{"formula": "orthorhombic NbO4Ti(100) slab", "sg": "#65", "case": "13.2 Å thick layer", "xc": "PBEsol", "γ_surf [J/m²]": 0.73}
{"formula": "Zr4TiC5", "sg": "C2/m", "case": "(100) surface, 19.0 Å film", "xc": "r2SCAN", "remark": "doubtful: it includes the strain energy of another functional's geometry", "γ_surf [J/m²]": 3.81}
{"formula": "orthorhombic CoGe2Ni(010) slab", "sg": "#26", "case": "11.9 Å thick layer", "xc": "PBE", "γ_surf [J/m²]": 1.79}
{"formula": "Ag2ClBr", "sg": "R-3m", "case": "(11-20) surface, 4.1 Å film", "xc": "PBE", "γ_surf [J/m²]": 0.04}
{"formula": "rhombohedral LiS2Sc(11-20) slab", "sg": "#166", "case": "5.5 Å thick layer", "xc": "PBEsol", "remark": "doubtful: it includes the strain energy of another functional's geometry", "γ_surf [J/m²]": 1.08}
{"formula": "orthorhombic GeO4Sn(010) slab", "sg": "#65", "case": "9.8 Å thick layer", "xc": "MACE-MPA-0 (machine-learned potential)", "γ_surf [J/m²]": 1.09}
{"formula": "rhombohedral O6TeY2(10-11) slab", "sg": "#148", "case": "14.7 Å thick layer", "xc": "PBEsol", "γ_surf [J/m²]": 0.77}
{"formula": "orthorhombic O4RuTi(010) slab", "sg": "#65", "case": "6.6 Å thick layer", "xc": "PBEsol", "remark": "doubtful", "γ_surf [J/m²]": 0.66}
{"formula": "trigonal CHfNZr(11-20) slab", "sg": "#156", "case": "4.8 Å thick layer", "xc": "SevenNet-l3i5 (machine-learned potential)", "γ_surf [J/m²]": 2.56}
{"formula": "chalcopyrite magnesium silicon nitride(110) slab", "sg": "#122", "case": "8.1 Å thick layer", "xc": "AM05", "remark": "doubtful: it includes the strain energy of another functional's geometry", "γ_surf [J/m²]": 2.09}
{"formula": "tetragonal platinous sulfide(101) slab", "case": "12.1 Å thick layer", "xc": "LAK", "remark": "doubtful: it includes the strain energy of another functional's geometry", "γ_surf [J/m²]": 0.88}
{"formula": "tetragonal tantalum monoarsenide(100) slab", "sg": "#109", "case": "3.5 Å thick layer", "xc": "PET-OMAD-S (machine-learned potential)", "γ_surf [J/m²]": 1.97}
{"formula": "IrCuAl2", "sg": "P4/mmm", "case": "(110) surface, 6.3 Å film", "xc": "PET-OMAD-S (machine-learned potential)", "γ_surf [J/m²]": 1.50}
{"formula": "rhombohedral C2GaV(11-20) slab", "sg": "#160", "case": "9.8 Å thick layer", "xc": "PBEsol", "γ_surf [J/m²]": 1.98}
{"formula": "orthorhombic HfS4Sn(110) slab", "sg": "#74", "case": "10.2 Å thick layer", "xc": "PET-MAD-S 1.6 (machine-learned potential)", "γ_surf [J/m²]": 0.52}
{"formula": "rhombohedral AsIn2P(11-20) slab", "sg": "#166", "case": "9.8 Å thick layer", "xc": "MS2", "remark": "doubtful: it includes the strain energy of another functional's geometry", "γ_surf [J/m²]": 0.70}